When orthorhombic AlAg (space group #59) ((010) biaxial strain, ε = +2.4%) is calculated with PET-MAD-S 1.6 (machine-learned potential), the E_strain is 7.114 meV/atom and the average in-plane normal stress (+ tensile, − compressive) is 2.662 GPa.
We ran r2SCAN meta-GGA on rhombohedral Al2NP (space group #160) (uniaxial strain ∥ [1-100]: +1%, transverse dimensions constant) and found that its E_strain is 0.932 meV/atom and its stress along the uniaxial loading direction (positive for tension) is 2.114 GPa.
We ran SevenNet-0 (machine-learned potential) on zinc-blende SiGe (space group #216) ((001) biaxial strain, ε = -1.5%) and found that its E_strain is 3.497 meV/atom and its average in-plane normal stress (+ tensile, − compressive) is -1.720 GPa.
When PbCdSSe (space group R3m) (+2% uniaxial strain along [0001], other dimensions held) is calculated with revTPSS, the E_strain is 2.596 meV/atom and the stress along the uniaxial loading direction (positive for tension) is 1.710 GPa.